When Cs2NaTaTe4 (space group P-1) is calculated with r2SCAN+rVV10, the mean surface energy of the equilibrium shape is 0.18 J/m², the share of the equilibrium shape on its main form of face is 29 %, the flatness of the equilibrium shape is 1.19, the elongation of the equilibrium shape is 1.64, the sphericity of the equilibrium shape is 0.87 and the formation energy of a 5 nm particle is -0.860 eV per atom.
We ran DD-RSH-CAM on TlBi5B10O24 (space group Pc) and found that its theoretical band gap by DD-RSH-CAM is 4.75 eV.
When Er3Zn4Si4 (space group P-3m1) is calculated with r²SCAN, the mean surface energy of the equilibrium shape is 1.01 J/m², the share of the equilibrium shape on its main form of face is 37 %, the flatness of the equilibrium shape is 1.72, the elongation of the equilibrium shape is 1, the sphericity of the equilibrium shape is 0.87 and the formation energy of a 5 nm particle is -0.374 eV per atom.
We ran r²SCAN on CsNb30C15O6 (space group P-31m) (face: (2 -1 5)) and found that its share of the equilibrium shape on {2−15} is 22 %.
When LiZn6Mo16TcO56 (space group P1) is calculated with r²SCAN, the shear modulus is 14 GPa and the Young's modulus is 32 GPa.
We ran r²SCAN on La3InO6 (11-23) (space group R-3) and found that its surface energy is 0.96 J/m².
We ran r²SCAN on AgTa3Se6 (space group Cmc21) and found that its formation energy is -0.81 eV per atom.
When NaMgAl13Te20 (01-1) (space group P1) is calculated with r2SCAN+rVV10, the surface energy is 0.29 J/m².